First-principles data

In2Tl2Al3P7 in R3m by SevenNet-0 (machine-learned potential) → single-crystal elastic constant C44 22.66 GPa, ν (Hill average) 0.318, v$_{L}$ (polycrystal) 4.723 km s⁻¹, S-wave velocity of the polycrystalline material 2.439 km s⁻¹, elastic-constant Debye temperature T$_{D}$ 279.6 K
Fe$_{3}$B$_{2}$ in #127 by DFT-PBEsol → cell parameter a 5.435 angstrom, crystallographic density D$_{x}$ 7.502 g/cm^3, mean nearest-neighbour distance 2.030 angstrom, shortest Fe–neighbor distance in the first coordination shell 2.139 angstrom, largest Fe–ligand distance in the first coordination shell 2.164 angstrom
hexagonal gadolinium oxysulfide in #164, ε$_{biax}$ = +0.75% in the (11$\bar{2}$0) plane by HSE03 → total magnetic moment per atom 2.80 Bohr magnetons per atom
UNi$_{4}$Al in #216, ε$_{biax}$ = +1% in the (001) plane by MACE-MPA-0 (machine-learned potential) → volume 13.8 Å^3/atom
silver, ε$_{biax}$ = +1.5% in the (111) plane by PBEsol+D3(BJ) → electronic DOS in a window of about ±0.2 eV centered on the Fermi energy 0.257 states/eV per atom, mean Fermi speed 14.31 10⁵ m/s
strontium superoxide in #15, under +3.6% shear between [100] and [010] by DFT-r2SCAN → mean nearest-neighbour distance 1.580 angstrom, shortest Sr–neighbor distance in the first coordination shell 2.555 angstrom, largest Sr–ligand distance in the first coordination shell 2.990 angstrom
Na$_{3}$VSe$_{4}$ in #71 by DFT-PBEsol → volume 38.8 Å^3/atom
Ni2AgPt4 in Imm2 by DFT-r2SCAN → total magnetic moment per atom 0.43 Bohr magnetons per atom
nickel in #166 by EAM (force field) → single-crystal elastic constant C44 61.02 GPa, ν (Hill average) 0.296, v$_{L}$ (polycrystal) 5.470 km s⁻¹, S-wave velocity of the polycrystalline material 2.942 km s⁻¹, elastic-constant Debye temperature T$_{D}$ 440.4 K; vs expt.: Ni (Fm-3m): Poisson's ratio 0.312 (polycrystal, 293 K, soft), longitudinal speed of sound 5.8 km/s (isotropic material), Debye temperature 441 K (calorimetric, limit at 0 K); Ni (fcc, Fm-3m): transverse speed of sound 3080 m/s
Si$_{2}$H$_{6}$O$_{2}$S in #63 by HSE06+D3 (remark: doubtful: two programs disagree under rVV10) → cell parameter a 7.663 angstrom
AlBNSb in #156, pressure: 4 GPa by r²SCAN+rVV10 → cell parameter a 3.203 angstrom, lattice constant c 19.14 angstrom, crystallographic density D$_{x}$ 5.084 g/cm^3, mean nearest-neighbour distance 1.972 angstrom, shortest B–neighbor distance in the first coordination shell 1.463 angstrom, largest B–ligand distance in the first coordination shell 2.163 angstrom
TaMoB in #63 by BEEF-vdW (remark: doubtful: it includes the strain energy of another functional's geometry) → E$_{f}$ -0.55 eV/atom